According to PBEsol, MgDy2S3 [P-3m1] has a DOS within ~0.2 eV of E_F of 1.942 states/eV per atom, a spin polarisation of the electronic states near the Fermi level of -90.91 % and a largest atomic spin magnetic moment of 4.518 Bohr magnetons. At the r2SCAN+D3(BJ) level, Ti3ZrS8 [R-3m] shows a V/N of 20.6 Å³ per atom. At the PBEsol level, MnFe3Ga4 [P4/mmm] shows a lattice parameter a of 2.858 Å, a lattice parameter c of 11.59 Å, a crystallographic density D_x of 8.795 g cm⁻³ and an average nearest-neighbor distance of 2.469 Å. In the lab, unstrained InGaO3 (β-Ga2O3 type, C2/m) shows a band gap of 3.3 eV (approximate). At the GW (G0W0@r2SCAN) level, hexagonal InGaO3 [P63/mmc] (+2.25% shear strain between [11-20] and [0001]) shows a theoretical lowest direct bandgap of 3.566 eV. According to PBEsol, keatite (SiO2) (ε_[001] = +0.75%, uniaxial) has a mean transverse strain ε_trans of -0.152 %. At the HSE06+D3 level, CS2 [P42/mnm] (at 0.5 GPa) shows a theoretical bandgap energy of 3.84 eV. At the N12 level, Mo2AuSe4 [Fd-3m] (remark: not the ground state; doubtful) shows a V/N of 21.3 Å³ per atom. According to PET-MAD-S 1.6 (machine-learned potential), LuScMn4C4 [F222] ((001)-plane biaxial strain: +2.4%) has a V/N of 11.0 Å³ per atom. At the sX-LDA level, Cd2InSbO6 [R3] shows a theoretical bandgap energy of 2.25 eV. According to DD-RSH-CAM, InAl3PAs3 [Pmm2] (ε_[001] = -0.8%, uniaxial) has a theoretical lowest direct bandgap of 2.002 eV. According to vdW-DF2, TiFe2Al [P4/mmm] ((100)-plane biaxial strain: -2.25%) has a frequency of the lowest Γ-point optical mode (negative values denote imaginary frequencies) of 185.8 cm-1. According to mBJ, Y2ScGaO6 [R-3] (remark: doubtful) has a directionally averaged hole effective mass (harmonic mean) of 1.786 mₑ. According to PBEsol, Mo2Cr3Fe [R-3m] (at the lattice parameters of Nb2Cr3Fe) has a net spin moment of 0.20 μB per atom. At the rVV10 level, C5FeSe5 [C2/c] shows a directionally averaged hole effective mass (harmonic mean) of 1.118 mₑ. At the LDA level, Pb3SSe2 [P-3m1] (biaxially strained by +1.5% in the (0001) plane, cell otherwise fixed) (remark: without LO-TO splitting) shows a highest Γ-point phonon frequency of 196 cm-1. At the PBEsol level, Li2BaCrO4 [I-42m] shows a theoretical bandgap energy of 0.81 eV. At the SevenNet-l3i5 (machine-learned potential) level, Ti2PtPdGa2 [P-6m2] (remark: without LO-TO splitting) shows a highest Γ-point phonon frequency of 223 cm-1. According to GAM, CuFe3PtNi [Pmm2] (at 2.5 GPa) has a theoretical bandgap energy of 0.00 eV. At the HISS level, Cu3Ga [Fm-3m] shows a theoretical bandgap energy of 0.00 eV. At the PBE+U level, MnHgCoF6 [P42nm] shows a V/N of 14.4 Å³ per atom. At the r2SCAN level, Ti6W5Al [Immm] (+1.5% uniaxial strain along [100]) shows a longest Al–X distance (X = first-shell neighbor) of 3.204 Å and a mean transverse strain ε_trans of -0.489 %. According to rev-vdW-DF2, Sb2Se3 [P-3m1] has an elastic modulus C44 of 9.62 GPa and a Hill-averaged Poisson ratio of 0.298. At the HSE06 level, Hg9Li [Pmmm] shows a theoretical bandgap energy of 0.00 eV. At the PBEsol+D3(BJ) level, MgCdHg2S4 [Pmm2] (remark: doubtful: it includes the strain energy of another functional's geometry) shows a formation energy from the elements of -0.63 eV per atom. According to GLLB-SC, ScSiSe3 [R-3] has a theoretical lowest direct bandgap of 2.589 eV. According to r2SCAN, HfTiSi4 [F222] (+1.2% biaxial strain in the (001) plane) has a DOS within ~0.2 eV of E_F of 0.329 states/eV per atom and a ⟨σ_∥⟩ (tension positive) of 3.555 GPa. At the PBEsol level, Co2ZrSi2 [I4/mmm] ((100)-plane biaxial strain: -1.5%) shows a V/N of 12.9 Å³ per atom. At the r2SCAN level, TlTaF6 [R-3m] shows a lowest photon energy hν with α ≥ 10 μm⁻¹ of 6.086 eV, a reflectance (589 nm) of 6.094 %, a refractive index n (λ = 589 nm) of 1.656, an extinction coefficient k at 589 nm of 0.000, a refractive index n (λ = 193 nm) of 2.038 and an extinction coefficient k at 193 nm of 0.369. According to GAM, Ti3Fe4 [I4/mmm] (remark: doubtful) has a net spin moment of 1.14 μB per atom. Measurements on Rb2MnCl4 (I4/mmm) find an ordered moment of 4.4 μB (tetragonal, for Mn, 4.2 K). At the TASK level, Rb2MnCl4 [I4/mmm] shows a largest atomic spin magnetic moment of 4.622 Bohr magnetons. At the r2SCAN+D3(BJ) level, HfZrPtS3Se3 [Cm] shows a lowest photon energy hν with α ≥ 10 μm⁻¹ of 1.542 eV, a reflectance (589 nm) of 40.00 %, a refractive index n (λ = 589 nm) of 4.008, a refractive index n (λ = 193 nm) of 1.967 and an extinction coefficient k at 193 nm of 1.755. At the HSE06 level, Ba4Zn6TlSiSn8 [I-42m] shows a formation energy from the elements of -0.39 eV per atom.